Calculated properties

## amorphous InGaZnO4, O atom (bonded to 2 Ga and 2 Zn; 3.17 Å from the defect) at an O vacancy holding one H (charge -1; as H on metal; the missing O was bonded to 1 In and 3 Ga; nearest metals Ga at 2.0 Å, Ga at 2.2 Å, Ga at 2.5 Å, In at 2.5 Å and In at 2.9 Å)
LAK on r2SCAN geometries results
remark: such values missed their lab check; a learned potential made the glass; metals trap two of the electrons, and in HSE06 such forms are almost never as stable as charge +1
¹⁷O C_Q: -4.00 MHz